First-principles data

| compound | space group | system | theory | remark | calculated energy gap [eV] | measured |
|---|---|---|---|---|---|---|
| W$_{3}$Ta$_{2}$Nb | Cmm2, no. 35 | - | HSE06 hybrid DFT | - | 0.00 | - |
| Rb2VCl3F | Immm | +2.4% uniaxial strain along [001] | PBE0-1/3 | not the ground state | 5.17 | - |
| diamond (carbon) | - | -1.5% [110] uniaxial strain | HSE06 hybrid DFT | - | 5.25 | unstrained C (diamond, Fd-3m): band gap 5.4 eV (300 K) |
| AlGa$_{3}$Ca$_{2}$ | Cm, no. 8 | - | AM05 | - | 0.00 | - |
| stannite-type HgCu$_{2}$GeS$_{4}$ | - | -0.75% [110] uniaxial strain | PBEsol+D3(BJ) | doubtful: the gap is so narrow that the bands may be crossed or inverted | 0.06 | unstrained HgCu2GeS4 (high-temperature orthorhombic, Pmn21): band gap 1.6 eV |
| Cd$_{5}$S$_{4}$Se | Cm, no. 8 | - | HSE06 hybrid DFT | - | 1.88 | - |
| WRuO$_{5}$ | I4mm, no. 107 | - | HSE06 hybrid DFT | - | 0.00 | - |
| RuTaAs | F$\bar{4}$3m, no. 216 | (111) biaxial strain, ε = -1.5% | evGW0@r2SCAN | - | 0.78 | - |
| CuBaO$_{4}$ | P$\bar{1}$, no. 2 | - | HSE06 hybrid DFT | - | 2.31 | - |
| AgLiAu$_{6}$ | Cmmm, no. 65 | - | optB88-vdW | - | 0.00 | - |
| B$_{4}$P$_{2}$AsSb | Amm2, no. 38 | - | DFT (PBEsol) | - | 0.48 | - |
| KRbO$_{2}$ | C2/c, no. 15 | +0.75% [001] uniaxial strain | B1WC | - | 3.62 | - |
| IrTi | Pnma, no. 62 | - | HSE06 hybrid DFT | - | 0.00 | IrTi (phase not stated): band gap 0 eV (a metal, no gap) |
| HgSr$_{2}$O$_{2}$Cl$_{2}$ | C2/m, no. 12 | (001) biaxial strain, ε = -0.5% | HSE06 hybrid DFT | - | 5.00 | - |
| K$_{3}$SbS$_{3}$ (potassium trithioantimonate(III)) | R3m, no. 160 | - | HSE06 hybrid DFT | - | 3.54 | - |
| δ-WN | P-6m2 | +2% biaxial strain in the (10-10) plane, other dimensions held | r2SCAN meta-GGA | - | 0.00 | - |